1. B2PN, freestanding sheet: DFT (PBE) CBM depth below vacuum 3.17 eV
2. zinc blende SnGe, (1 1 0) facet, film thickness: 4.4 Å, termination: H: DFT (PBE) CBM depth below vacuum 3.53 eV
3. ZrO2, (010) slab, ≈10-Å-thick layer: AM05 CBM depth below vacuum 3.73 eV
4. zinc-blende InSb (space group F-43m), (110) surface, 13.8 Å film: optB88-vdW CBM depth below vacuum 4.07 eV; vs measured: electron affinity 4.59 eV (single crystal, (110) face, photoelectric threshold minus gap)
5. BiSbS3 (space group No. 12), freestanding sheet, layer count 2: PBEsol+D3 CBM depth below vacuum 5.25 eV
6. Bi2STe2, freestanding sheet: DFT (PBEsol) CBM depth below vacuum 4.55 eV
7. rutile TiO2 (space group No. 136), (1 0 0) facet, film 9.2 angstroms in thickness: DFT (PBE) CBM depth below vacuum 5.25 eV; vs measured: TiO2 (rutile, P42/mnm): electron affinity 4 eV
8. InGaS3 (space group R3c), (11-20) surface, 12.7 Å film: DFT (PBEsol) CBM depth below vacuum 5.20 eV